DFT results

crystal  symmetry  method  result
Sc4Co2CuZn  R-3m  DFT-r2SCAN  ħω_p (intraband, unscreened) 4.58 eV; minimum principal-axis bare plasma energy ħω_p,min 4.41 eV; lowest plasmon energy ħω_pl 13.56 eV; quasi-static Q_LSPR (−ε_1/ε_2) at 633 nm 0.05; solar absorptance of an opaque sample 45 %; visible light transmittance of a 10 nm film 34 %
FeGeOSe  P2_12_12_1  DFT-r2SCAN  energy separation to the next valence band of the same spin 0.12 eV
Rb2NaCu2Br6  C2/m  r²SCAN+rVV10  spontaneous magnetization 0.034 T; spin polarization at the Fermi level -100 %
Ca2RhIr3As4  P-4m2  DFT-r2SCAN  ħω_p (intraband, unscreened) 3.63 eV; minimum principal-axis bare plasma energy ħω_p,min 1.56 eV; lowest plasmon energy ħω_pl 19.75 eV; quasi-static Q_LSPR (−ε_1/ε_2) at 633 nm 0.33; solar absorptance of an opaque sample 45 %; visible light transmittance of a 10 nm film 36 %
Cs2Eu(CO3)2  R-3m  DFT-r2SCAN  formation energy relative to the convex hull 12 meV/atom; E_coh 5.36 eV atom⁻¹; density 4.68 g/cm3
Zr3Co8Zn  R3m  DFT-r2SCAN  nearest-neighbour spacing d(Co–Co) 2.41 Å; first-neighbor distance r(Zr–Co) 2.74 Å; first-neighbor distance r(Co–Zn) 2.76 Å
Bi2CrSe4  C2/m  r²SCAN+rVV10  net magnetization 0.6 Bohr magnetons per atom
VCo6Ga  P4/mmm  DFT-r2SCAN  nearest-neighbour spacing d(Co–Co) 2.49 Å; first-neighbor distance r(V–Co) 2.49 Å; first-neighbor distance r(Co–Ga) 2.52 Å